{"compound": "MgInBr₃", "space_group": "Pnma", "method": "HSE06+D3", "calculated E_g^dir [eV]": 2.81, "calculated electronic band gap E_g with SOC included [eV]": 2.30, "density [g cm⁻³]": 4.61, "formation energy with respect to competing phases [meV per atom]": 0}